When an In atom (neighbours O at 2.11, 2.11 and 2.14 Å; nearest metal Zn at 3.33 Å; 2.36 Å from the defect) with the most spin in its sphere at an O vacancy (charge +1; the missing O was bonded to 1 In, 1 Ga and 2 Zn; nearest metals Zn at 2.1 Å, Ga at 2.2 Å, In at 2.4 Å, Zn at 2.9 Å and Zn at 2.9 Å) in amorphous InGaZnO4 of low density (4.75 g/cm³) is calculated with HSE06 on r2SCAN geometries (remark: not checked against measurements; a learned potential made the glass; this method's Ga and In couplings were 30 to 70% too small in two measured radicals; the isotropic part lacks core polarization; this form is never the stable one in HSE06), the a_iso(¹¹⁵In) is 6998 MHz, the ¹¹⁵In A-tensor principal value (smallest by absolute value) is 6898 MHz, the A_mid(¹¹⁵In) (hyperfine principal value of intermediate magnitude) is 6901 MHz and the principal hyperfine parameter Aii of ¹¹⁵In (largest in magnitude) is 7194 MHz.